Zr₄WN₅ (space group R3̄m) by MACE-MPA-0 (machine-learned potential) → elastic constant C44 134.4 GPa, Voigt-Reuss-Hill Poisson ratio ν_VRH 0.315, longitudinal acoustic velocity (polycrystalline average) 6.773 km/s, vt (polycrystal) 3.518 km/s, Debye temperature ΘD from the average sound velocity 513.9 K
PbCaSn₂O₆ (space group P4/mmm) by PBEsol+D3 → calculated minimum direct band gap 1.806 eV
Cr3Se4 (space group R-3) by MACE-MPA-0 (machine-learned potential) → cell volume per atom 20.5 Å³/atom
NiSeTe (space group P213) by SOGGA → ΔEf -0.29 eV/atom